indium phosphide, H in an interstitial position next to a P vacancy defect, charge 0, C2v symmetry, local vibrational mode: the highest of 3, an asymmetric In-H-In stretch | r²SCAN (remark: the cell may be too small; may depend on the cell's size and k-points; rough, as the stretch pulls hard on its neighbours) | change in harmonic wavenumber upon deuteration at the defect's H site: -268.7 cm^-1 | harmonic H/D frequency ratio with the defect's H replaced by D: 1.405